Computed values

Crystal & Space group & Theory & Result & experiment \\
\hline
Cd2Zn2STe3 & Amm2 & PET-MAD-S 1.6 (machine-learned potential) & Hill-averaged shear modulus G$_H$ 18.20 GPa; VRH Young's modulus 48.26 GPa; polycrystalline Poisson's ratio ν (Hill average) 0.326; longitudinal wave speed c$_L$ in a polycrystal 3.587 km s⁻¹; shear sound speed (polycrystalline) 1.823 km s⁻¹; Debye temperature Θ$_D$ from the average sound velocity 197.5 K & - \\
BaLa & P$\bar{6}$m2, #187 & PET-OMat-S (machine-learned potential) & Hill-averaged shear modulus G$_H$ 6.00 GPa; VRH Young's modulus 15.93 GPa; elastic constant C$_{11}$ 23.65 GPa; elastic constant C$_{12}$ 15.15 GPa; elastic constant C$_{13}$ 7.81 GPa; elastic constant C$_{33}$ 28.75 GPa & - \\
magnesium oxide & P4$_2$/mnm, #136 & PET-OMAD-S (machine-learned potential) & Hill-averaged shear modulus G$_H$ 33.87 GPa; VRH Young's modulus 92.00 GPa; elastic constant C$_{11}$ 115.6 GPa; elastic constant C$_{12}$ 94.69 GPa; elastic constant C$_{13}$ 95.92 GPa; elastic constant C$_{33}$ 201.8 GPa & MgO (Fm-3m): Young's modulus 315 GPa (ceramic, 298 K, typical value); MgO (periclase, Fm-3m): shear modulus 130.3 GPa (298 K, isotropic average) \\
ZnIn2SnN4 & I-4 & MACE-MPA-0+D3(BJ) (machine-learned potential) & Hill-averaged shear modulus G$_H$ 54.76 GPa; VRH Young's modulus 145.2 GPa; elastic constant C$_{11}$ 178.9 GPa; elastic constant C$_{12}$ 120.5 GPa; elastic constant C$_{13}$ 118.4 GPa; elastic constant C$_{33}$ 179.3 GPa & - \\